Q: What does HSE give for Sc₂GeSe [R3̄m, #166]?
A: The computed E_gap is 0.0 eV.

Q: What does r²SCANh give for Sr₈Pt₈Te₈SO₄₇ [P1, #1]?
A: The computed E_gap is 3.4 eV.